First-principles data

HSE06 on r2SCAN geometries gives sp²-bonded a-BN with one extra Sc atom (averaged over the lowest-energy site in each cell) (remark: not checked against measurements; the glass is a bond-switching model; the guest binds to a flaw of the glass in some cells; an electronic state is unsure; charge or spin leaves the guest in some cells) a (2+/+) thermodynamic transition level above the valence band edge of 0.49 eV.
PBE0-D3(BJ)//ωB97X-D3(BJ) gives the gas-phase reaction Ru(acac)2(CO) + SiH3NHSiH3 → RuH(N(SiH3)2)(acac)2(CO) (second reactant: a molecular model of an imide bridge; surface modeled: silicon nitride; acac: acetylacetonate) (remark: not checked against measurements) a ΔH‡(298 K) relative to separated reactants on the singlet surface of 109.2 kJ/mol.
TASK on r2SCAN geometries gives Sn-doped cubic SrTiO3 (Pm-3m) with 12.5% of the Ti sites substituted (2.1×10²¹ cm⁻³) (periodic charge-neutral doping, pristine r2SCAN lattice constants, SOC not included) (remark: not checked against measurements; forms that distort the whole host were lower) a computed gap between occupied and unoccupied bands of the doped supercell at the sampled k-points of 2.816 eV.
r2SCAN ΔSCF on r2SCAN+rVV10 geometries gives a C atom (bonded to 2 H, N and C; C-N 1.46 Å, C-C 1.53 Å; one of 2 alike) of intact adsorbed Hf(NEt2)4 on clean Mo(110) (surface coverage 0.65 nm⁻²) (remark: its lab check passed, but had no case like this; the hole is probably overscreened in this small cell; a charge-transfer final state, so the main line may lie higher) a C 1s binding energy (referenced to the Fermi level, calibrated to one measured line) of 286.17 eV.
r2SCAN+rVV10 predicts that the reaction O-H* + O-Ni(acac)* → (O)2Ni* + Hacac (later ligand exchange; following O-H* + Ni(acac)2 → O-Ni(acac)* + Hacac; the grafted Ni is bonded to one O, one OH and one Si of the surface) on amorphous SiO2 with 4.1 OH per nm² (1.45 nm² cell) (remark: not checked against measurements; a structure isn't fully relaxed; one patch of a glass that a learned potential made) has an overall reaction energy to separated products, best site found of 2.28 eV.
DFT (r2SCAN) gives an In atom (bonded to 5 O and 1 H; to 5 O without the defect; 1.92 Å from the defect) at interstitial H (charge -1; as H on metal; nearest metals Zn at 1.9 Å, In at 1.9 Å, Zn at 1.9 Å, Zn at 3.2 Å and Zn at 3.2 Å) in amorphous ternary oxide containing indium and zinc in a mole ratio of 1 to 2 (remark: not checked against measurements; a learned potential made the glass; usually not the lowest form at this charge; includes a lasting rearrangement of the glass; without the cell's charged background, about 0.2 eV higher per unit of positive charge; with the core hole its sign may differ) an initial-state In 1s core-level binding energy shift relative to the In average in the defect-free film of 0.17 eV and an initial-state ΔBE(In 1s) vs. the same atom without the defect of 0.12 eV.
DFT (r2SCAN) predicts that the Al-N pair (Al on Si's site and N off-centre on a vacant Ni site) in NiSi (space group Pnma) (MnP type structure, 96-site supercell, 1.89 Å apart, on lattice sites 2.31 Å apart, sharing 1 host neighbour, N beside 2 Si and 1 Ni) has a minimum N-Si distance of 1.77 Å and a distance of the nitrogen atom from its nominal lattice position of 1.04 Å.
r2SCAN on HSE06 geometries predicts that a phosphorus substitutional on carbon paired with a vanadium substitutional on silicon in 4H-SiC (4H, charge 0, spin 1, on quasi-cubic C and Si sites, C3v symmetry) has a total carbon spin population of 0.11 electrons, a total phosphorus spin population of 0.03 electrons, a total silicon spin population of 0.18 electrons and a total vanadium spin population of 1.68 electrons.
r2SCAN molecular dynamics gives the recoil ejection of HfCl2 from the surface of initially bare monoclinic HfO2(-111), then modified (O replaced by 2 Cl: 5.3 per nm²) (kick along the outward normal to the group HfCl2 as a whole with ligands that it shared with its neighbours, which has 4 Hf-O and 2 Cl-Hf bonds to the surface and whose Hf lies 5.73 Å below the highest atom, 1.31 nm² cell at 0 K, one trajectory after a recoil of 19.99 eV) (remark: may be off, as the trajectory didn't conserve energy well) a change in potential energy ΔU at t = 14.58 fs of 2.44 eV, a change in potential energy ΔU at t = 29.61 fs of 5.03 eV, a change in potential energy ΔU at t = 45.84 fs of 6.49 eV, a change in potential energy ΔU at t = 63.32 fs of 8.44 eV, a change in potential energy ΔU at t = 81.05 fs of 9.32 eV and a change in potential energy ΔU at t = 105.89 fs of 10.31 eV.
PW6B95-D3(BJ)//ωB97X-D3(BJ) gives the product complex of the gas-phase ligand exchange RhH2Cl + SiH4 → RhH3 + SiH3Cl (singlet) (remark: not checked against measurements) an enthalpy relative to the separated reactants at 298 K of -145.8 kJ/mol.
hybrid DFT (HSE06) predicts that B_{Si}–V_{N} in β-Si3N4 (at the N site with 3 Si neighbors (average distance 1.73 Å), spin moment 0 μB in the 0 charge state and 1 μB in the -1 charge state) (remark: one charge is never the lowest (negative U); such values missed their lab check) has a full width at half maximum of the emission band at 0 K for hole capture at charge -1 of 0.55 eV.
r2SCAN ΔSCF gives an O atom (bonded to 2 Ti at 2.22 to 2.26 Å, 2 Hf at 2.26 Å and 1 La at 2.44 Å; bonded to the added La; 1.6 Å into the orthorhombic Hf0.5Zr0.5O2 from the electrode's outer plane that the polarization points towards) at La on Ti's site (0.3 Å outside the electrode's outer plane that the polarization points towards) in a stack of TiN(111)/o-Hf0.5Zr0.5O2/TiN(111) heterostructure with extra O at an areal density of 5.6 nm⁻² (remark: atoms' shifts narrowly missed their lab check; one small model of the interface; the oxide has a head-to-head domain wall; the shift's zero is unsure by a few tenths of an eV) an O 1s core-level binding energy shift, referenced to the mean line 3 to 5.5 Å from the metal in orthorhombic Hf0.5Zr0.5O2 without the defect of -0.70 eV.
DFT (r2SCAN) predicts that an O atom (bonded to 4 Zn; 2.85 Å from the defect) at an O vacancy holding two H (charge +2; as one H on metal and a hydroxyl; the missing O was bonded to 2 In and 2 Zn; nearest metals Zn at 1.9 Å, Zn at 1.9 Å, In at 2.6 Å, In at 2.9 Å and Zn at 3.3 Å) in amorphous ternary oxide containing indium and zinc in a mole ratio of 1 to 5 (remark: not checked against measurements; a learned potential made the glass; without the cell's charged background, about 0.2 eV higher per unit of positive charge; with the core hole its sign may differ) has an initial-state O 1s core-level binding energy shift relative to the O average in the defect-free film of 0.16 eV and an initial-state ΔBE(O 1s) vs. the same atom without the defect of -0.04 eV.
r2SCAN on HSE06 geometries predicts that In_{C} in cubic C (space group Fd-3m, cubic) (charge 0, spin 1/2, about C3v symmetry, nucleus: In with 12 C at 1.89 to 2.61 Å, part of the defect, 1.95 Å from the atom with the most spin) (remark: the isotropic part lacks core polarization) has an A_iso(¹¹⁵In) of -321 MHz and an anisotropic ¹¹⁵In hyperfine interaction constant b (A∥ = a + 2b) of 137 MHz.
DD-RSH-CAM predicts that C_{F} in cubic CaF2 has a d_min(C–Ca), q = -3 of 2.20 Å and a distance of the C atom from the lattice site, charge -3 of 0.00 Å.
ωB97M-V/SMD//B3LYP-D4 gives the Si-H bond of SiH(NH2)2-H, a model cluster for hydrogen-rich nitride or polysilazane, oxidized by aqueous HO2⁻ (3 additional explicit water molecules, 1 M etchant, stepwise oxidation, alternative to the lowest pathway found) (remark: this method missed its lab check; probably too high, as this functional overestimates saddles with a long O-O bond) a ΔG‡ at 25 °C (maximum rise in G from the reactants or any prior minimum) of 71.1 kJ/mol.